DFT results

compound; symmetry; case; method; result
(110) tetragonal Co1 Cu2 Ti1 surface; #99; thickness t = 6.4 Å; GGA-PBEsol; "mean distance to the nearest neighbour 2.391 Å; distance between the film's outermost nuclei 4.354 Å; shortest distance between two atoms 2.291 Å"
trigonal Pt3 Se4 Te2; #156; atomically thin sheet, 2-layer; PBE+D3(BJ); "mean distance to the nearest neighbour 2.581 Å; height between the outermost atoms 27.24 Å; mean spacing of the layers 14.69 Å"
(110) tetragonal Ag1 Al1 Ni1 surface; #107; thickness t = 6.4 Å; GGA-PBE; "mean distance to the nearest neighbour 2.495 Å; distance between the film's outermost nuclei 4.367 Å; shortest distance between two atoms 2.319 Å"
rhombohedral Ga1 In1 S2; #160; atomically thin sheet, 1 monolayer; PBE+D3(BJ); "mean distance to the nearest neighbour 2.443 Å; height between the outermost atoms 4.948 Å; lattice constant a 3.720 Å"
(010) monoclinic Al1 As1 B1 N1 surface; #8; thickness t = 5.3 Å; GGA-PBEsol; "mean distance to the nearest neighbour 1.642 Å; distance between the film's outermost nuclei 5.457 Å; shortest distance between two atoms 1.330 Å"
(10-11) rhombohedral Cu3 Ni2 surface; #166; thickness t = 4.4 Å; GGA-PBE; "mean distance to the nearest neighbour 2.390 Å; distance between the film's outermost nuclei 3.354 Å; shortest distance between two atoms 2.366 Å"
(001) tetragonal Au1 Ni1 Sn1 surface; #139; thickness t = 6.3 Å; r²SCAN; "mean distance to the nearest neighbour 2.653 Å; distance between the film's outermost nuclei 3.630 Å; shortest distance between two atoms 2.617 Å"
KNaSe; Pnma; (001) surface, 8.8 Å film; GGA-PBE; "mean distance to the nearest neighbour 2.970 Å; distance between the film's outermost nuclei 7.579 Å; shortest distance between two atoms 2.822 Å"
SrCa2F6; I4/mmm; (100) surface, 7.8 Å film; GGA-PBEsol; "mean distance to the nearest neighbour 2.307 Å; distance between the film's outermost nuclei 6.069 Å; shortest distance between two atoms 2.227 Å"
(001) orthorhombic Ge1 Mo1 Si1 surface; #63; thickness t = 9.3 Å; GGA-PBE; "mean distance to the nearest neighbour 2.570 Å; distance between the film's outermost nuclei 7.344 Å; shortest distance between two atoms 2.550 Å"
CuPt-ordered Ga2AsSb; R3m; (11-20) surface, 6.4 Å film; GGA-PBE; "mean distance to the nearest neighbour 2.532 Å; distance between the film's outermost nuclei 4.936 Å; shortest distance between two atoms 2.459 Å"
α-GeS; -; atomically thin sheet, 1 monolayer; rev-vdW-DF2; "mean distance to the nearest neighbour 2.417 Å; height between the outermost atoms 2.579 Å; lattice constant a 3.670 Å; lattice constant b 4.351 Å"